First-principles data

compound  symmetry  case  theory  remark  result
YAuPb  F4̄3m, cubic  elements: metals  DFT-LDA  -  minimum swap energy ΔE_swap over pairs of unlike atoms 2.55 eV
BaCuSn₃  Cmmm, orthorhombic  (131) surface plane  r²SCAN  on (131), N next to Ba, H to Ba and Sn  r2SCAN activation energy for dissociation of adsorbed NH₃ 1.31 eV; NH₃ dissociation barrier starting from the gas-phase molecule at the r2SCAN level 0.67 eV; DFT-r2SCAN transition-state energy for bond cleavage in NH₃ 0.669 eV
ThHf₂Co₉  R3̄m, rhombohedral  -  r²SCAN  -  highest magnetic moment on any atom 1.55 μB; saturation magnetization 0.74 T; absolute value of the spin polarization at E_F 48 %; energetic preference for ferromagnetism over the lowest-lying alternative ordering 29 meV per magnetic atom
GdLuO₃  Pnma, orthorhombic  -  HSE  -  calculated min. direct gap 6.08 eV; calculated E_g (with SOC) 5.73 eV
CuPdF₄  C2/m, monoclinic  -  r²SCAN  the magnetic order is undecided  highest magnetic moment on any atom 1.37 μB; saturation magnetization 0.15 T; energetic preference for ferromagnetism over the lowest-lying alternative ordering -60 meV per magnetic atom
Er₂MnIr₃  P6₃/mmc, hexagonal  -  r2SCAN, from the Fermi surface  -  ⟨ħω_p⟩ 1.71 eV
half-Heusler MgNiBi  F-43m  (110) surface, sites: 2  RPA, on RPBE's structures  -  RPA adsorption energy of CO -1.43 eV
Ta₅Al₃C  P6₃/mcm, hexagonal  Neᵢ  r²SCAN  -  binding energy of a single interstitial Ne atom -6.98 eV; ΔV_rel(Ne_i) 16.1 Å³; total magnetic moment of the cell with one extra Ne atom relative to the pristine cell 0.00 μB